DFT results

Within DFT-HSE06, Tc_{i} in diamond cubic elemental silicon (charge -1, spin 1, about Td symmetry, nucleus: Si with 4 Si at 2.35 to 2.36 Å, 5.93 Å from the atom with the most spin, mean of 12 alike) (remark: sensitive to the k-mesh; the isotropic part lacks core polarization) is found to have an isotropic ²⁹Si hyperfine parameter A_iso of -5.56 MHz and a ²⁹Si anisotropic hyperfine parameter b (with A∥ = a + 2b) of -0.34 MHz.

O on N's site next to interstitial O in β-Si3N4 [P63/m] (charge 0, spin 1/2, on the N site with 3 Si at a mean 1.73 Å, about Cs symmetry, nucleus: Si with 1 O at 1.64 Å and 3 N at 1.71 to 1.73 Å, part of the defect, 1.64 Å from the atom with the most spin) was studied in DFT-HSE06 (remark: the isotropic part lacks core polarization), where its isotropic ²⁹Si hyperfine parameter A_iso equals 20.1 MHz and its ²⁹Si anisotropic hyperfine parameter b (with A∥ = a + 2b) equals -0.67 MHz.

The O_{C}-V_{Si} complex in zincblende carborundum (3C polytype, charge +1, spin 3/2, about C3v symmetry, nucleus: Si with 4 C at 1.85 to 1.89 Å, 1.85 Å from the atom with the most spin, mean of 3 alike) was studied in DFT-HSE06 (remark: a state with opposed spins is lower; not HSE06's ground state; the isotropic part lacks core polarization), where its isotropic ²⁹Si hyperfine parameter A_iso equals 11.1 MHz and its ²⁹Si anisotropic hyperfine parameter b (with A∥ = a + 2b) equals 0.12 MHz.

C on O's site in α-quartz SiO2 [P3221] (charge 0, spin 1, about C1 symmetry, nucleus: Si with 3 O at 1.61 to 1.62 Å and 1 C at 1.79 Å, 1.79 Å from the atom with the most spin, the lower in isotropic coupling's size of 2 such) was studied in PBEsol on HSE06 geometries (remark: the isotropic part lacks core polarization), where its isotropic ²⁹Si hyperfine parameter A_iso equals 23.3 MHz and its ²⁹Si anisotropic hyperfine parameter b (with A∥ = a + 2b) equals 1.52 MHz.